Computed values

Within ωB97M-V//PBE0-D3(BJ), the gas-phase reaction HfBr4 + HF → HfFBr3 + HBr (remark: not checked against measurements; the barrier from the reactants' complex may be much higher) is found to have a single-step enthalpy barrier at 298 K from separated reactants of 3.8 kJ/mol, a single-step Gibbs energy of the transition state relative to separated reactants at 298 K and 1 bar of 41 kJ/mol, a single-step Gibbs energy of the transition state relative to separated reactants at 500 K and 1 bar of 68 kJ/mol and a single-step Gibbs energy of the transition state relative to separated reactants at 700 K and 1 bar of 94 kJ/mol.
Within CCSD(T)//ωB97X-D3(BJ), the homogeneous gas reaction of RhCl3 with N2O yielding RhOCl3 and N2 by transfer of an oxygen atom (remark: the same calculation in ωB97M-V missed its lab check on activation energies; a ground state's spin is unsure; a large T1 diagnostic; its basis overbinds saddles with such heavy atoms, so the barrier is probably too low) is found to have an activation enthalpy ΔH‡ at 298 K for the singlet pathway from isolated reactants of 60.4 kJ/mol.
Within ωB97M-V//PBE0-D3(BJ), the gas-phase reaction Co(Me-amd)3 + H2O → Co(OH)(Me-amd)2 + HMe-amd (Me-amd: N,N'-dimethylacetamidinato) (remark: not checked against measurements; the saddle lies below the separated products; the products need a change of spin; the barrier from the reactants' complex may be much higher) is found to have a single-step enthalpy barrier at 298 K from separated reactants of 41.6 kJ/mol, a single-step Gibbs energy of the transition state relative to separated reactants at 298 K and 1 bar of 92 kJ/mol, a single-step Gibbs energy of the transition state relative to separated reactants at 500 K and 1 bar of 124 kJ/mol and a single-step Gibbs energy of the transition state relative to separated reactants at 700 K and 1 bar of 155 kJ/mol.
Within CCSD(T)//PBE0-D3(BJ), the gas-phase reaction Ni(tmeda)Cl2 → Ni(CH3N(CH2)CH2CH2N(CH3)CH3)Cl + HCl (tmeda: tetramethylethylenediamine) (remark: the same calculation in ωB97M-V missed its lab check on main-group barriers; the saddle lies below the separated products; a bond opens before this saddle, over an unknown barrier) is found to have an activation enthalpy at 298 K (one step) of 214.1 kJ/mol.